First-principles data

K2Co(HPO3)2·2H2O (C2/m, #12)
functional: r2SCAN+U
formation energy: -1.67 eV/atom

Rb2TiCl2F4 (C2/m, #12)
functional: r2SCAN
formation energy: -3.04 eV/atom